Simulation summary

formula, symmetry, system, theory, remark, result, expt.
PuSe2, P4/nmm, +1% biaxial strain in the (001) plane, MACE-MPA-0 (machine-learned potential), -, atomic volume 23.3 Å^3/atom, -
CBr3F, Pnma, -, rVV10, -, conduction-band effective mass 1.01 m₀, -
Hg4Zn4Se7Te, P3m1, -, PET-OMat-S (machine-learned potential), -, Voigt–Reuss–Hill shear modulus 16.76 GPa; VRH Young's modulus 44.73 GPa; C11 64.58 GPa; C12 33.91 GPa; C13 30.86 GPa; C33 88.56 GPa, -
POBr3, Pmn21, on the lattice of POCl3, r2SCAN+D3(BJ), doubtful, conduction-band effective mass 1.82 m₀, -
Zr2MnS4, Fd-3m, no spin, SCAN+rVV10, -, electronic density of states near the Fermi level (within about 0.4 eV) 0.821 states/eV per atom, -
Ba3ScPt4, P4/mmm, -, DFT (PBEsol), -, lowest zone-center optical phonon frequency (negative if imaginary) 27.81 cm⁻¹, -
FeBi6O12, R-3, -, DFT (PBEsol), -, electronic density of states near the Fermi level (within about 0.4 eV) 0.454 states/eV per atom; near-E_F spin polarization 19.63 %; max. atomic spin moment m_s 2.139 Bohr magnetons, -
Mn2N, Pnnm, "+2% biaxial strain in the (001) plane, other dimensions held", r2SCAN meta-GGA, -, magnetic moment 1.73 μ_B/atom, -
C8H8Br4, P21/c, at 1 GPa, r2SCAN+D3(BJ), -, longest C–X distance (X = first-shell neighbor) 1.497 Å; volume change -6.598 %, -
PbGeSi, P-3m1, -, DFT-LDA, -, electronic density of states near the Fermi level (within about 0.2 eV) 0.444 states/eV per atom, -
NbRu2Cu, P4/mmm, on the lattice of NbRu2Pt, SCAN+rVV10, -, theoretical energy gap 0.00 eV, -
MnHfF6, Fm-3m, spins parallel, DFT (PBEsol), -, max. atomic spin moment m_s 4.580 Bohr magnetons, -
Rb2VSeCl5, I4mm, on the lattice of Rb2NbSeCl5, r2SCAN meta-GGA, -, optical absorption threshold at 10 per micron 1.732 eV; reflectance R at λ = 589 nm 27.06 %; refractive index n (λ = 589 nm) 2.554; extinction coefficient κ (λ = 589 nm) 1.172; refractive index n (λ = 193 nm) 1.246; extinction coefficient κ (λ = 193 nm) 0.339, -
Ba2CoAuN, P4/mmm, -0.5% biaxial strain in the (001) plane, r2SCAN meta-GGA, -, lattice parameter a 5.718 Å; c lattice constant 3.541 Å; density ρ 7.809 g cm⁻³; avg. NN distance r_NN 2.525 Å; shortest N–X distance (X in the first shell) 1.771 Å; longest N–X distance (X = first-shell neighbor) 1.771 Å, -
CeOBiS2, P4/nmm, -, rev-vdW-DF2, -, magnetic moment 0.15 μ_B/atom, -
Nb6WFe, Amm2, -, PET-OMat-S (machine-learned potential), -, Voigt–Reuss–Hill shear modulus 37.83 GPa; VRH Young's modulus 106.2 GPa; ν_H 0.404; longitudinal sound velocity v_l (polycrystalline) 4.919 km s⁻¹; transverse elastic wave velocity in the polycrystal 1.976 km s⁻¹; Debye characteristic temperature from elastic data 258.7 K, -
Pd8Cu3, C2/m, -, SevenNet-0 (machine-learned potential), -, lowest zone-center optical phonon frequency (negative if imaginary) 47.27 cm⁻¹, -
CaCoNiSi2, Imma, -, SCAN, -, theoretical energy gap 0.00 eV, -
TiRh, Pmma, -, PET-OMAD-S (machine-learned potential), -, enthalpy of formation -0.75 eV/atom, "TiRh (phase not stated): formation enthalpy -143 kJ/mol, or -0.741 eV/atom (calorimetry at 1400 K, high-temperature mixing calorimetry)"
Al2SnSe, I-42d, -, DFT (PBEsol), -, conduction-band effective mass 0.08 m₀, -
U3Si, I4/mcm, "+2.4% biaxial strain in the (100) plane, other dimensions held", r2SCAN meta-GGA, -, theoretical energy gap 0.00 eV, "unstrained U3Si (I4/mcm): band gap 0 eV (metallic, no gap)"
Co3Pt2Cu2, C2/m, -, MACE-MPA-0 (machine-learned potential), -, atomic volume 12.8 Å^3/atom, -
CdZnSSe, P63mc, +2% biaxial strain in the (10-10) plane, r2SCAN meta-GGA, -, energy relative to the unstrained structure 5.720 meV atom⁻¹; average in-plane stress (σ_xx + σ_yy)/2 (tensile > 0) 1.994 GPa, -
TiIrCoPt, F-43m, -, optPBE-vdW, -, electronic density of states near the Fermi level (within about 0.2 eV) 1.473 states/eV per atom; Fermi velocity averaged over the Fermi surface 1.835 10⁵ m/s; near-E_F spin polarization -46.16 %; max. atomic spin moment m_s 1.401 Bohr magnetons, -
CaMg5ZnCu, C2/m, -, BEEF-vdW, doubtful: it includes the strain energy of another functional's geometry, configurational energy (Imm2 ordering taken as zero) 1.182 meV atom⁻¹, -
Sc2ZnCoGa4, Amm2, -, PBEsol+DMFT, -, largest paramagnetic-state d-shell local moment at long times 0.103 Bohr magnetons; maximum instantaneous local moment of a d shell 1.397 Bohr magnetons; effective mass enhancement 1.103, -
Hf2CoIn, P4/mmm, spins alternating (001) planes, r2SCAN meta-GGA, doubtful: it includes the strain energy of another functional's geometry, total energy with respect to the ferromagnetically initialised solution -0.61 meV per Co atom, -
Mn4C, Pm-3m, -, r2SCAN meta-GGA, doubtful, bulk modulus B_0 116 GPa, -
β-acetonitrile (C2H3N), Cmc21, -, GW (G0W0 from PBEsol), -, theoretical energy gap 10.61 eV, -
TlCoCl3, P63/mmc, spins parallel, AM05, -, magnetic moment 0.60 μ_B/atom, -
TaMo8, I4/mmm, -, r2SCAN meta-GGA, -, enthalpy of formation -0.06 eV/atom, -
Rh2Al2Sn, P-3m1, -, vdW-DF3-opt1, -, enthalpy of formation -0.64 eV/atom, -